Simulation summary

Q: What does r2SCAN+rVV10 give for a bilayer of α-In2Se3-type In2S3 (fourfold side up) on α-In2Se3-type In2S3 (fourfold side down) with its upper layer shifted 1/6 of the cell's long diagonal from AbBcA AcBbA stacking (at +2% biaxial strain, sites lettered from the bottom, anions in capitals, AbBcA BaCcB is at 1/3) (remark: not checked against measurements)?
A: The energy relative to AbBcA BaCcB stacking is 64.20 meV per unit cell, the interlayer spacing between the facing atomic planes is 3.309 Å and the electrostatic potential step (vacuum above minus below) is -5.0 mV.

Task: estimate the LDA result for a bilayer of α-In2Se3-type Ga2Te3 (fourfold side up) on α-In2Se3-type Ga2Te3 (fourfold side down) midway between AbBcA BaCcB and AbBcA CbAaC stacking (stacking listed bottom to top, anions in uppercase) (remark: not checked against measurements; rough, as the gap is nearly or fully closed; a layer's own planes slip at some shifts, so it may keep its form only by symmetry; a layer's own planes begin to slip between the stable stackings).
Answer: energy relative to AbBcA BaCcB stacking 30.93 meV per unit cell